Simulation summary

formula & system & method & remark & polar displacement of the cations relative to the anions in the film's middle (in-plane magnitude) [Å] & polar displacement of the cations relative to the anions in the film's middle (out-of-plane magnitude) [Å] \\
\hline
a free-standing (100) film of 6 cation layers cut from antipolar orthorhombic (Pbca) Hf0.5Zr0.5O2 & indexed on a 10.0 × 5.2 × 5.1 Å cell, Hf and Zr in alternate planes, with 1 × (O added as a peroxide) on each face per 27 Å² cell & r2SCAN+rVV10 & not checked against measurements & 0.068 & 0.000 \\